First-principles data

We ran transition-state theory on optB88-vdW//r²SCAN+rVV10 on the reaction O-H* + AlMe2(OiPr) → O-AlMe2* + iPrOH (AlMe2(OiPr) = isopropoxodimethylaluminium) at a full inhibitor layer of acetylacetone (enol) (bound by Hacac + OH* → C5H7O2* + H2O; 3.6 per nm²), less one molecule per cell, on OH-terminated amorphous Al2O3 (7.2 OH nm⁻²) (1.11 nm² slab cell, gas phase at 10 Pa) (remark: not checked against measurements; from a constrained structure, not a true saddle; one patch of a glass that a learned potential made; the slab has a lower form; with estimated vibrations) and found that its Arrhenius parameter Ea for the rate constant from the adsorbed state at 250 °C is 0.40 eV, its log10[k(250 °C)/s⁻¹] for the adsorbed precursor state reacting is 10.0 and its log10 of the fraction of impinging molecules that react at 250 °C is 0.0.
When a Ga atom (neighbours O at 1.81, 1.87, 1.90 and 1.93 Å; nearest metal Zn at 2.94 Å; 3.75 Å from the defect) at an O vacancy (charge +2; the missing O was bonded to 1 In and 2 Ga; nearest metals In at 2.0 Å, Ga at 2.7 Å, Ga at 3.0 Å, Ga at 3.2 Å and Ga at 3.7 Å) in underdense amorphous InGaZnO4 of density 4.75 g/cm³ is calculated with r²SCAN ΔSCF (remark: not checked against measurements; a learned potential made the glass; includes a lasting rearrangement of the glass; without the cell's charged background, about 0.2 eV higher per unit of positive charge), the core-electron binding energy shift ΔCEBE of Ga 2p from the Ga mean in the defect-free film is 0.02 eV.
When the gas-phase dissociation VCl4⁺ → VCl3 + Cl⁺ is calculated with ωB97M-V//ωB97X-D3(BJ) (remark: not checked against measurements; unsure, as CCSD(T) disagrees), the fragmentation energy at 0 K is 6.31 eV.
When an M-phase (P21/c) ZrO2 (010) film with 6 layers of metal ions and vacuum on both sides (27 Å² surface cell, 1 HF added to each of the top and bottom faces) is calculated with r²SCAN+rVV10 (remark: not checked against measurements; sensitive to the arrangement of H; the k-mesh can miss a band edge), the E_vac − E_VBM averaged over both surfaces is 7.88 eV, the mean of the top- and bottom-surface EAs is 3.52 eV and the calculated band gap (counting any surface states) is 4.35 eV.
When the reaction Mo((CH3)3CN)2(CH3NCH2)(N(CH3)2)* → Mo((CH3)3CN)2(N(CH3)2)* + CH3NCH2* on Si-terminated Mo3Si(110) is calculated with harmonic transition-state theory on r²SCAN+rVV10//rev-vdW-DF2 (remark: the same calculation in rev-vdW-DF2 missed its lab check on barriers; the barrier may be too low, as DFT didn't follow the whole path), the log10 of the forward rate coefficient in s⁻¹ at 200 °C is 9.2, the log10 of the forward rate coefficient in s⁻¹ at 300 °C is 9.9, the log10 of the forward rate coefficient in s⁻¹ at 400 °C is 10.4 and the base-10 logarithm of the per-site reverse rate constant in s⁻¹ at 300 °C and unit coverages is 2.0.
We ran r2SCAN on F_O in a-In2O3 (O site initially coordinated by four In (2.09, 2.14, 2.21, 2.27 Å), Fermi level at the CBM, chemical potentials from ½F2 and ½O2) (remark: a learned potential made the glass; not checked against measurements; one site in one model) and found that its ΔEf (charge +1) is -1.70 eV.
We ran transition-state theory on r²SCAN+rVV10 on the reaction Ru(cymene)(chd) → Ru(cymene)* + chd (with one of the surface's OH pulled off it and onto the Ru in the product's settled form; Ru(cymene)(chd) = (1,3-cyclohexadiene)(p-cymene)ruthenium) on Cu2O(100) with 5.6 bridging OH per nm² (a model of copper's native oxide) (1.43 nm² cell, gas at 10 Pa) (remark: this method missed its lab check on sticking probabilities; a higher saddle may lie on the way; a lower path may exist; crowded by its periodic images; the saddle may be that of another motion; with estimated vibrations) and found that its log10(r_net / s⁻¹) per site at 150 °C, competing reactions neglected is -18.9, its log10(r_net / s⁻¹) per site at 250 °C, competing reactions neglected is -15.6, its log10(r_net / s⁻¹) per site at 350 °C, competing reactions neglected is -13.6 and its log10(r_net / s⁻¹) per site at 450 °C, competing reactions neglected is -12.1.
When the reaction MoOF4 → MoF4* + O* on TiN (100), bare (1.16 nm² slab cell, gas phase at 10 Pa) is calculated with transition-state theory on rev-vdW-DF2//r²SCAN+rVV10 (remark: this method missed its lab check on sticking probabilities; the product can fall back, so it assumes a further step that takes 1 s; with estimated vibrations), the log10(r_net / s⁻¹) per site at 150 °C, competing reactions neglected is -12.0, the log10(r_net / s⁻¹) per site at 250 °C, competing reactions neglected is -9.6, the log10(r_net / s⁻¹) per site at 350 °C, competing reactions neglected is -8.1 and the log10(r_net / s⁻¹) per site at 450 °C, competing reactions neglected is -7.1.
When polar orthorhombic (Pca21) HfO2 with Zr on 50% of the cation sites (stress-free, one quasi-random Hf16Zr16O64 cell, single domain, axis 1 the long one and 3 along the polarization as counted from fluorite) is calculated with r²SCAN+rVV10 (remark: not checked against measurements), the piezoelectric tensor component e33 is -1.52 C/m2, the piezoelectric tensor component e31 is -1.60 C/m2, the piezoelectric tensor component e32 is -1.65 C/m2, the piezoelectric tensor component e15 is -0.24 C/m2 and the piezoelectric tensor component e24 is 0.68 C/m2.
When the gas-phase dissociative electron attachment e⁻ + RhCp(CO)(OH2) → Rh(CO)(OH2)⁻ + Cp is calculated with ωB97M-V//ωB97X-D3(BJ) (remark: not checked against measurements), the 0 K thermochemical threshold energy is 1.96 eV.
We ran LDA on In-doped zinc-blende Al0.83Sc0.17N (4.17% of cations replaced) (0 GPa, Al38Sc8In2N48 quasirandom supercell, single configuration) (remark: not checked against measurements) and found that its energy relative to the wurtzite phase is 64.9 meV per formula unit.
We ran r²SCAN ΔSCF on r²SCAN+rVV10 geometries on a surface Ru atom (bonded to 9 Ru, and to I of the adsorbate; level with the adsorbate-free surface's top heavy atom) beside intact adsorbed HI on pristine Ru(0001) (θ = 0.99 nm⁻²) (remark: its lab check passed, but had no case like this; at best metastable, as a reacted form is lower) and found that its BE(Ru 3d5/2) relative to the Fermi edge with single-line experimental calibration is 279.69 eV, its Ru 3d5/2 core-level shift with respect to the substrate line is -0.31 eV, its initial-state contribution to the substrate-referenced ruthenium 3d5/2 binding-energy shift is -0.29 eV and its Ru 3d5/2 XPS shift due to final-state effects, measured from the substrate's own peak is -0.02 eV.
We ran r2SCAN on an In atom (bonded to 5 O; 2.70 Å from the defect) at interstitial H (charge +1; as a hydroxyl; nearest metals Zn at 2.7 Å, In at 2.7 Å, In at 2.9 Å, Zn at 3.0 Å and In at 3.2 Å) in amorphous In-Zn oxide (In:Zn = 2:1) (remark: such values missed their lab check, which had only other elements; a learned potential made the glass; the sign means little, as η is near 1) and found that its ¹¹⁵In NQCC (C_Q) is -214 MHz and its EFG asymmetry parameter η is 0.95.
We ran rev-vdW-DF2 on an ordered monolayer of the thiol C18H38S (R-SH → RS* + ½ H2, R = octadecyl) on pristine Mo(110) (molecules packed at 4.77 per nm², 1 to a cell) (remark: not checked against measurements) and found that its grafting energy per molecule from the vapour onto the ungrafted surface (favourable when negative) is -3.91 eV, its monolayer formation energy per unit area from the uncoated surface and the gas (negative if favourable) is -18.6 eV/nm² and its bare-substrate work function is 4.82 eV.
We ran BEEF-vdW on rescaled rev-vdW-DF2 geometries on Ru substituting for one Ta atom at a depth of 4.0 Å in Al-terminated Al3Ta(110) (remark: the same calculation in rev-vdW-DF2 missed its lab check on pure metals) and found that its substitution energy of Ru for Ta relative to bulk Ru and bulk Ta is -0.07 eV.
When SiHCl2 adsorbed on Mo/Si-terminated tetragonal MoSi2(110) is calculated with optB88-vdW//rev-vdW-DF2 (remark: the same calculation in rev-vdW-DF2 missed its lab check), the E_f [HCl(g)/SiH4(g)/H2(g) reference] is -3.06 eV.
We ran r2SCAN on a Li_i center in diamond (C) (defect charge of -1) and found that its nearest-neighbor Li–C distance is 1.61 Å, its Li–C stretching force constant for the nearest C atom is 17.3 eV/Å², its Li–C distance to the 2nd nearest C atom is 1.64 Å, its bond-stretching force constant between lithium and its 2nd closest carbon atom is 16.5 eV/Å², its Li–C distance (3rd to 5th nearest C atoms) is 1.74 Å and its spring constant for stretching between lithium and the 3rd to 5th closest carbon atoms is 10.3 eV/Å².
When wurtzite AlN alloyed with Zn and Mo at 37.5% and 12.5% of the cation sites, respectively (0 GPa, Al24Zn18Mo6N48 quasirandom supercell, single configuration) is calculated with HSE06 (remark: this method missed its lab check; only r2SCAN+rVV10 found the lowest electronic state; an electronic state is unsure), the calculated band gap (counting any defect levels) is 0.58 eV.
When the O adatom on freestanding monolayer 2H-WSe2 under 4% biaxial tensile strain is calculated with dielectric-dependent range-separated hybrid r²SCAN (remark: depends on the cell's size; the same atoms are lower as another defect; a charge is only barely stable; such values missed their lab check), the (0/−) CTL above the VBM is 1.95 eV, the (0/−) CTL below the CBM is 0.00 eV and the vacuum-aligned ε(0/-1) is -3.90 eV.
When F_O-Va_O in monoclinic HfO2 (on O bonded to 3 Hf at 2.08 Å on average and O bonded to 3 Hf at 2.08 Å on average, magnetization 1 μB per cell at charge +2 and 0 μB per cell at charge +1, not the lowest-energy form at charge +1) is calculated with r²SCAN + one-dimensional multiphonon theory with HSE06 coupling (remark: the pair isn't bound at some charges; other routes probably dominate; such values missed their lab check badly, and real capture can be far faster), the electron-capture cross section of the +2 charge state at room temperature, direct multiphonon process is 7.2e-16 cm².
When a shorted capacitor of polar (Pca21) HfO2 (001) between Ta-ended TaC(111) electrodes (8 cation planes thick, rock-salt TaC strained to fit the film, abrupt single-domain model, polarization counted from cubic fluorite) is calculated with LDA on r²SCAN+rVV10 geometries (remark: the same calculation in r2SCAN+rVV10 missed its lab check; includes any change in the interface's bonding), the ΔφBn on switching P from pointing toward the electrode to pointing away from it is -0.57 eV.
We ran HSE06 + transition-state theory with a kT/h prefactor on an O vacancy near the interface of amorphous SiO2 on amorphous InGaZnO4 (model 2) (0.5 Å into the amorphous InGaZnO4 from interface 1, total charge +1, reaction: H in the O vacancy → the vacancy + H on a nearby anion) (remark: one path at one site in one model; not checked against measurements) and found that its log10 of the ZPE-corrected forward rate constant in s⁻¹ at 125 °C is -13.2, its log10 of the ZPE-corrected forward rate constant in s⁻¹ at 400 °C is -2.3, its base-10 logarithm of the reverse rate constant (s⁻¹) including zero-point energy at 125 °C is -4.5 and its base-10 logarithm of the reverse rate constant (s⁻¹) including zero-point energy at 400 °C is 2.8.
We ran ωB97M-V/SMD//B3LYP-D4 with no outer waters on the aqueous complexation of [Cu(H2O)6]²⁺ by C2H7NO yielding [Cu(C2H7NO)(H2O)4]²⁺ + 2 H2O (ligand, in any protonation state: ethanolamine) (remark: this method missed its lab check; the method's mean absolute error on like measurements is 8.1 log units) and found that its common logarithm of the equilibrium binding constant at 25 °C is 10.4 and its ΔrG⦵(25 °C) is -59.1 kJ/mol.
We ran HSE06 ΔSCF on a Y atom (bonded to 7 O at 2.29 to 2.55 Å; 3.2 Å into the amorphous Y2O3 from the interface) in a stack of amorphous Y2O3/amorphous SiO2 heterostructure (remark: atoms' shifts narrowly missed their lab check; one small model of the interface) and found that its Y 3d XPS peak shift towards higher binding energy from the average position inside the amorphous Y2O3 is 0.73 eV.